r2SCAN+rVV10 run on atomic H adsorbed on β-Si3N4(0001) with 6.0 NH2 and 6.0 NH per nm², adsorbate loading of 0.67 per nm² (remark: a self-trapped state could be lower) finished: min. d(H–N), adsorbate H to surface N = 1.03 Å
r2SCAN+rVV10 run on HBr on GaN(0001) terminated by a 3:1 mix of NH2 and NH3 on the top Ga atoms, coverage 0.95 per nm², reacted: split into Br (unbound) and H (on N), 1 Br-H bond opened (remark: the slab has an unscreened polarization field) finished: min. d(H–N), adsorbate H to surface N = 1.05 Å, d_min(H···Br) for N-H···Br hydrogen bonds donated by the surface = 2.15 Å